Computed values

amorphous HfO2 slab, bare before O was replaced by 2 Br at 2.5 per nm², recoil ejection of HfBr from the surface, Hf at z_top − 1.62 Å (z_top = highest atom), HfBr kicked as one unit along the outward normal with its shared ligands, bonded to the surface via 3 Hf-O, 3 Hf-Br and 1 Br-Hf, A = 1.19 nm², T = 0 K; PBEsol on r²SCAN geometries (remark: not checked against measurements; a learned potential made the glass); frozen-atom removal energy (to take neutral HfBr far away with every atom frozen): 18.32 eV